MgHf2O5 (space group Cmcm) by GGA-PBEsol → bulk modulus 161 GPa
AlGaInO6Sc (space group No. 8) by MACE-MPA-0 (machine-learned potential) → bulk modulus 135 GPa
FeNiPdPt (space group No. 47) by EAM (force field) → bulk modulus 194 GPa
In5GaAs3P3 (space group Pm) by MACE-MPA-0+D3(BJ) (machine-learned potential) → bulk modulus 66 GPa
Zr2GeSi3N8 (space group R-3m) by PET-OMat-S (machine-learned potential) → bulk modulus 229 GPa
H7OZr4 (space group No. 215) by MACE-MPA-0 (machine-learned potential) → bulk modulus 152 GPa
ordered Sn0.375Si0.375Ge0.25 (space group No. 8) by PET-MAD-S 1.6 (machine-learned potential) → bulk modulus 57 GPa
NbO8Sc2Ta (space group No. 5) by SevenNet-0 (machine-learned potential) → bulk modulus 133 GPa
magnesium metagermanate (space group No. 12) by GGA-PBEsol → bulk modulus 145 GPa [experiment: MgGeO3 (ilmenite structure, R-3): bulk modulus = 187 GPa (isothermal, pressure derivative assumed 4, static compression)]
AsBrGa2 (space group No. 31) by MACE-MPA-0 (machine-learned potential) (remark: doubtful: it relaxed to a cell whose proportions differ from the given one's by over 8%) → bulk modulus 22 GPa
CuAu-I Al0.5Ga0.5As by GGA-PBEsol → bulk modulus 71 GPa
CsRbBr2 (space group P4/mmm) by GGA-PBE → bulk modulus 13 GPa
CSi4Sn (space group No. 13) by PET-OMat-S (machine-learned potential) → bulk modulus 94 GPa
high-temperature tetragonal niobium oxyphosphate by MACE-MPA-0 (machine-learned potential) → bulk modulus 93 GPa
Al5As4GaP2 (space group No. 8) by MACE-MPA-0+D3(BJ) (machine-learned potential) → bulk modulus 91 GPa
Mg4AgAu3 (space group Im-3m) by DFT-LDA → bulk modulus 98 GPa
NbSi4W (space group No. 2) by GGA-PBEsol → bulk modulus 206 GPa
carbon (space group No. 227) by DFT-LDA → bulk modulus 469 GPa [experiment: bulk modulus = 443 GPa (diamond, polycrystal, CVD diamond)]
cuprite cuprous oxide by r2SCAN meta-GGA → bulk modulus 127 GPa [experiment: bulk modulus = 105 GPa]
Ga5AlP2As4 (space group Pm) by GFN1-xTB (tight binding) → bulk modulus 60 GPa
In3GaSe3S3 (space group P1) by MACE-MPA-0 (machine-learned potential) → bulk modulus 62 GPa
AsClLuTl (space group No. 160) by PBE+D3(BJ) → bulk modulus 24 GPa
ordered InP0.25As0.75 (space group No. 6) by r2SCAN meta-GGA → bulk modulus 60 GPa
Cl6ScY (space group No. 146) by PET-OMAD-S+D3(BJ) (machine-learned potential) → bulk modulus 15 GPa